We ran TASK on an O vacancy with added NH near the interface of amorphous HfO2 on amorphous In2O3 (0.0 Å into the amorphous HfO2 from interface 1) (remark: one site in one model; the glass itself may hold the carrier; the passivant doesn't stay bonded at the defect; the defect moves or rebonds away from this site; includes a wider rearrangement of the stack; its depth differs with its charge; the same calculation in HSE06 missed its lab check) and found that its E(+5/+3) − E_V, with E_V of amorphous In2O3 is 0.77 eV.